Simulation summary

Q: What does PBEsol on HSE06 geometries give for C on N's site in wurtzite AlN in P63mc (charge +1, spin 1, about C1 symmetry, nucleus: Al with 3 N at 1.86 to 1.89 Å and 1 C at 1.97 Å, 1.97 Å from the atom with the most spin) (remark: the sign means little, as η is near 1)?
A: The ²⁷Al quadrupolar coupling constant is -2.67 MHz.

Task: estimate the DD-PBE0 on HSE06 geometries result for the Si–H complex (Si_Al–Hᵢ) in α-aluminium oxide in R3̄c (charge -1, spin 1/2, about C3 symmetry, nucleus: Al with 6 O at 1.78 to 1.99 Å, 3.94 Å from the atom with the most spin, mean of 3 alike).
Answer: ²⁷Al quadrupolar coupling constant -6.01 MHz and N↑ − N↓ in the atom's Voronoi cell 0.002 electrons